Q: What does DFT-LDA give for TiNb2Cd (P42/mmc, no. 131) (remark: doubtful: it includes the strain energy of another functional's geometry)?
A: The formation energy is 0.10 eV per atom.